Relaxed structures from a DFT study of the aqueous half-reaction [Ru(C6H5O7)(H2O)3] + e⁻ ⇌ [Ru(C6H5O7)(H2O)3]⁻; ligand, in any protonation state: citrate

They can include metastable forms and fragments. Learned potentials proposed many of the starting structures.

A dissolved species (6 C, 11 H, 10 O and 1 Ru atoms, charge -1, singlet), relaxed in B3LYP-D4 in a continuum of water:
28
pbc="F F F"
Ru 1.284 0.825 0.198
O 0.096 -0.888 0.159
C -1.24 -0.455 -0.197
C -2.008 -1.68 -0.712
C -1.3 -2.408 -1.864
O -0.021 -2.389 -1.854
O -1.991 -3.003 -2.72
C -1.905 0.12 1.056
C -1.266 1.317 1.77
O -0.045 1.645 1.558
O -1.978 1.924 2.6
C -1.135 0.64 -1.297
O -0.04 1.309 -1.321
O -2.088 0.836 -2.069
H -3.021 -1.392 -1.015
H -2.101 -2.4 0.118
H -2.942 0.394 0.814
H -1.963 -0.687 1.807
O 2.678 0.021 -1.264
O 2.62 0.284 1.827
O 2.402 2.679 0.148
H 0.334 -1.528 -0.599
H 3.382 -0.525 -0.878
H 2.23 -0.565 -1.897
H 2.919 -0.639 1.798
H 2.194 0.38 2.695
H 1.838 3.458 0.287
H 3.07 2.727 0.853

A dissolved species (6 C, 13 H, 11 O and 1 Ru atoms, charge -1, singlet), relaxed in B3LYP-D4 in a continuum of water:
31
pbc="F F F"
Ru -0.109 0.864 1.295
O -0.563 -0.29 -0.396
C 0.616 -0.62 -1.178
C 0.213 -0.568 -2.659
C -0.425 0.765 -3.073
O -0.153 1.259 -4.184
O -1.248 1.284 -2.233
C 1.129 -2.017 -0.743
C -0.015 -2.935 -0.298
O -0.294 -2.943 0.945
O -0.617 -3.615 -1.162
C 1.755 0.384 -0.864
O 1.667 1.033 0.239
O 2.717 0.474 -1.645
H 1.086 -0.78 -3.287
H -0.533 -1.359 -2.841
H 1.669 -2.466 -1.587
H 1.832 -1.906 0.093
O -0.745 2.616 0.2
O -2.044 0.677 2.257
O 0.527 2.084 2.959
O 0.556 -0.894 2.31
H -1.085 0.324 -1.013
H -0.916 2.373 -0.738
H -1.582 2.984 0.526
H -2.275 -0.245 2.462
H -2.124 1.148 3.103
H 0.571 3.03 2.745
H -0.043 2.031 3.744
H 0.188 -0.964 3.204
H 0.244 -1.725 1.816

A dissolved species (6 C, 15 H, 12 O and 1 Ru atoms, charge -1, singlet), relaxed in B3LYP-D4 in a continuum of water:
34
pbc="F F F"
Ru 1.37 -1.298 -1.338
O -1.208 0.129 2.485
C -1.475 1.022 1.406
C -2.703 1.906 1.747
C -2.511 2.753 3.015
O -2.904 2.265 4.112
O -1.968 3.888 2.888
C -0.219 1.869 1.127
C 0.841 1.169 0.292
O 0.775 -0.102 0.247
O 1.692 1.857 -0.331
C -1.849 0.177 0.155
O -2.101 -1.045 0.352
O -1.885 0.76 -0.96
H -3.568 1.24 1.885
H -2.902 2.57 0.894
H -0.483 2.799 0.607
H 0.229 2.167 2.089
O -0.206 -2.641 -0.76
O 2.848 0.136 -1.931
O 1.838 -2.593 -3.013
O -0.026 -0.267 -2.588
O 2.755 -2.335 -0.065
H -1.524 -0.742 2.172
H -0.949 -2.118 -0.356
H 0.069 -3.27 -0.075
H 2.565 0.911 -1.354
H 3.745 -0.098 -1.643
H 2.758 -2.529 -3.318
H 1.702 -3.536 -2.822
H -0.43 -0.855 -3.246
H -0.785 0.098 -2.053
H 2.85 -1.904 0.802
H 3.658 -2.381 -0.421

A dissolved species (6 C, 11 H, 10 O and 1 Ru atoms, charge -1, singlet), relaxed in B3LYP-D4 in a continuum of water:
28
pbc="F F F"
Ru 1.233 0.883 0.177
O 0.086 -0.857 0.214
C -1.27 -0.469 -0.119
C -2.018 -1.725 -0.584
C -1.32 -2.468 -1.732
O -0.042 -2.419 -1.753
O -2.016 -3.102 -2.555
C -1.919 0.118 1.137
C -1.284 1.338 1.817
O -0.08 1.693 1.562
O -1.985 1.936 2.663
C -1.222 0.602 -1.246
O -0.145 1.298 -1.314
O -2.198 0.755 -1.998
H -3.045 -1.47 -0.87
H -2.074 -2.425 0.267
H -2.965 0.371 0.912
H -1.948 -0.676 1.903
O 2.608 0.099 -1.31
O 2.631 0.415 1.776
O 2.264 2.785 0.083
H 0.321 -1.513 -0.532
H 3.311 -0.461 -0.941
H 2.153 -0.468 -1.955
H 3.024 -0.47 1.712
H 2.214 0.438 2.653
H 2.934 2.878 0.781
H 2.751 2.918 -0.747

A dissolved species (6 C, 11 H, 10 O and 1 Ru atoms, charge -1, singlet), relaxed in B3LYP-D4 in a continuum of water:
28
pbc="F F F"
Ru -1.065 1.097 -0.022
O -0.367 -0.866 0.004
C 1.074 -0.793 0.126
C 1.414 -0.535 1.596
C 0.877 0.727 2.284
O -0.1 1.391 1.788
O 1.406 1.042 3.373
C 1.651 -2.134 -0.346
C 1.19 -2.542 -1.753
O 0.017 -2.169 -2.103
O 1.951 -3.234 -2.463
C 1.595 0.38 -0.753
O 0.76 1.328 -0.976
O 2.764 0.37 -1.172
H 1.035 -1.388 2.184
H 2.508 -0.536 1.715
H 2.746 -2.114 -0.301
H 1.304 -2.919 0.347
O -2.955 0.815 1.015
O -1.644 3.181 -0.096
O -2.099 0.787 -1.906
H -0.492 -1.356 -0.885
H -2.837 0.541 1.94
H -3.519 0.129 0.622
H -2.453 3.354 0.415
H -0.978 3.778 0.284
H -1.677 0.094 -2.441
H -2.105 1.573 -2.476

A dissolved species (6 C, 13 H, 11 O and 1 Ru atoms, charge -1, singlet), relaxed in B3LYP-D4 in a continuum of water:
31
pbc="F F F"
Ru -1.071 -0.983 0.513
O 0.474 -0.161 -0.718
C 0.922 1.163 -0.302
C 0.754 2.151 -1.485
C -0.6 2.072 -2.189
O -0.942 0.894 -2.577
O -1.281 3.098 -2.369
C 2.415 1.085 0.048
C 2.794 0.065 1.121
O 3.755 -0.706 0.891
O 2.116 0.068 2.2
C 0.073 1.659 0.902
O -0.865 0.902 1.335
O 0.318 2.784 1.37
H 1.516 1.9 -2.24
H 0.95 3.167 -1.128
H 2.972 0.864 -0.873
H 2.734 2.079 0.399
O -2.635 -1.628 1.84
O -2.579 -0.22 -0.82
O 0.299 -1.771 1.941
O -1.259 -2.933 -0.427
H 0.01 -0.01 -1.597
H -3.28 -2.232 1.434
H -2.286 -2.112 2.607
H -3.136 -0.926 -1.183
H -2.146 0.214 -1.602
H 0.751 -2.568 1.623
H 1.028 -1.105 2.125
H -0.537 -3.137 -1.043
H -1.266 -3.672 0.204

A dissolved species (6 C, 11 H, 10 O and 1 Ru atoms, charge -1, singlet), relaxed in B3LYP-D4 in a continuum of water:
28
pbc="F F F"
Ru 0.337 0.063 1.478
O -0.75 0.491 -0.249
C -0.227 -0.366 -1.294
C -0.842 -1.757 -1.121
C -0.632 -2.517 0.194
O -0.24 -1.917 1.255
O -0.911 -3.736 0.189
C -0.625 0.245 -2.644
C -0.192 1.708 -2.81
O -0.169 2.423 -1.749
O 0.078 2.135 -3.954
C 1.32 -0.446 -1.15
O 2.021 -0.718 -2.138
O 1.786 -0.24 0.027
H -1.934 -1.661 -1.247
H -0.491 -2.405 -1.938
H -1.725 0.223 -2.719
H -0.227 -0.361 -3.466
O 1.557 -0.508 3.172
O -1.225 0.346 2.962
O 0.922 2.135 1.743
H -0.577 1.426 -0.619
H 2.418 -0.061 3.208
H 1.131 -0.303 4.021
H -1.629 1.229 2.948
H -1.965 -0.271 2.84
H 1.001 2.606 0.896
H 1.791 2.236 2.166

A dissolved species (6 C, 11 H, 10 O and 1 Ru atoms, charge -1, singlet), relaxed in B3LYP-D4 in a continuum of water:
28
pbc="F F F"
Ru 0.35 0.1 1.486
O -0.718 0.452 -0.271
C -0.137 -0.402 -1.287
C -0.696 -1.815 -1.1
C -0.486 -2.541 0.235
O -0.134 -1.907 1.291
O -0.72 -3.769 0.249
C -0.533 0.163 -2.658
C -0.159 1.64 -2.847
O -0.185 2.375 -1.801
O 0.114 2.053 -3.995
C 1.408 -0.411 -1.111
O 2.141 -0.676 -2.078
O 1.841 -0.155 0.07
H -1.788 -1.768 -1.252
H -0.3 -2.463 -1.895
H -1.629 0.093 -2.754
H -0.092 -0.443 -3.459
O 1.569 -0.387 3.208
O -1.263 0.329 2.926
O 0.92 2.182 1.722
H -0.574 1.386 -0.654
H 1.064 -0.36 4.038
H 2.302 0.236 3.343
H -1.778 1.146 2.82
H -1.916 -0.388 2.857
H 0.2 2.751 2.037
H 1.198 2.578 0.879

A dissolved species with 12 outer waters (6 C, 35 H, 22 O and 1 Ru atoms, charge -1, singlet), relaxed in B3LYP-D4 in a continuum of water:
64
pbc="F F F"
Ru 0.658 0.559 -0.1
O -0.555 -1.139 0.043
C -1.885 -0.756 -0.381
C -2.661 -2.031 -0.744
C -1.971 -2.919 -1.781
O -0.694 -3.021 -1.688
O -2.651 -3.512 -2.641
C -2.567 -0.049 0.797
C -1.863 1.102 1.517
O -0.667 1.452 1.236
O -2.515 1.655 2.436
C -1.76 0.216 -1.588
O -0.712 0.948 -1.606
O -2.647 0.268 -2.462
H -3.673 -1.774 -1.073
H -2.753 -2.636 0.174
H -3.552 0.321 0.472
H -2.765 -0.804 1.574
O 2.026 -0.364 -1.503
O 1.985 -0.025 1.523
O 1.717 2.434 -0.315
H -0.305 -1.891 -0.572
H 2.516 -1.074 -1.022
H 1.555 -0.819 -2.262
H 2.438 -0.855 1.241
H 1.449 -0.255 2.333
H 2.361 2.557 0.42
H 2.25 2.425 -1.143
O 3.21 2.338 1.973
H 2.979 1.379 1.923
H 4.17 2.395 2.082
O 2.999 -2.208 0.24
H 2.369 -2.974 0.173
H 3.889 -2.587 0.286
O -0.948 0.105 -4.818
H -0.426 0.919 -4.635
H -1.663 0.153 -4.151
O -0.725 1.744 4.537
H -0.093 2.375 4.115
H -1.471 1.744 3.889
O 0.81 -1.622 -3.504
H 0.183 -1.035 -3.99
H 0.238 -2.212 -2.964
O 0.462 -0.586 3.65
H 0.93 -0.995 4.393
H 0.047 0.233 4.022
O -4.405 -1.561 -3.695
H -3.943 -2.372 -3.397
H -3.885 -0.86 -3.25
O 2.943 1.886 -2.7
H 3.875 1.99 -2.943
H 2.838 0.964 -2.362
O 0.68 3.322 2.776
H 0.185 2.73 2.162
H 1.618 3.096 2.619
O 1.189 -4.222 -0.031
H 0.759 -4.424 0.814
H 0.464 -3.894 -0.609
O 0.339 2.347 -3.726
H 1.294 2.248 -3.536
H -0.095 1.945 -2.938
O -1.568 2.587 7.028
H -0.762 2.741 7.543
H -1.245 2.297 6.141

A dissolved species with 12 outer waters (6 C, 35 H, 22 O and 1 Ru atoms, charge -1, singlet), relaxed in B3LYP-D4 in a continuum of water:
64
pbc="F F F"
Ru 0.979 0.799 0.313
O -0.269 -0.885 0.474
C -1.618 -0.435 0.184
C -2.46 -1.663 -0.196
C -1.89 -2.422 -1.393
O -0.61 -2.511 -1.447
O -2.657 -2.915 -2.244
C -2.184 0.236 1.44
C -1.421 1.404 2.061
O -0.257 1.726 1.681
O -1.986 2.026 3.004
C -1.546 0.569 -1
O -0.443 1.201 -1.137
O -2.53 0.714 -1.752
H -3.496 -1.365 -0.393
H -2.462 -2.352 0.665
H -3.208 0.579 1.229
H -2.271 -0.532 2.226
O 2.27 -0.073 -1.178
O 2.245 0.387 2.003
O 2.053 2.658 0.117
H -0.096 -1.572 -0.245
H 2.735 -0.898 -0.892
H 1.751 -0.349 -1.978
H 2.839 -0.393 2.092
H 2.651 1.182 2.4
H 2.293 2.957 1.031
H 2.894 2.556 -0.357
O -1.361 -3.212 -4.691
H -1.809 -3.152 -3.814
H -0.572 -2.658 -4.588
O 0.809 -2.956 2.189
H 0.93 -3.493 1.367
H 0.335 -2.166 1.867
O -4.516 1.406 3.828
H -4.715 2.058 4.516
H -3.6 1.631 3.527
O 2.479 3.059 2.763
H 3.142 3.663 3.129
H 1.637 3.25 3.251
O 0.829 -1.066 -3.284
H 0.294 -1.642 -2.693
H 0.172 -0.443 -3.672
O 0.035 2.968 -3.14
H 0.941 3.311 -3.109
H -0.056 2.366 -2.362
O 3.46 -2.415 -0.435
H 4.321 -2.621 -0.831
H 3.614 -2.337 0.539
O -1.114 0.67 -4.324
H -0.647 1.517 -4.17
H -1.745 0.634 -3.578
O 0.098 3.588 4.073
H 0.11 3.411 5.026
H -0.651 3.047 3.72
O 3.361 -2.057 2.238
H 2.452 -2.447 2.358
H 3.909 -2.388 2.964
O -2.78 3.382 -2.667
H -2.757 2.45 -2.36
H -1.85 3.547 -2.91
O 1.281 -4.18 -0.259
H 0.572 -3.712 -0.748
H 2.085 -3.641 -0.429
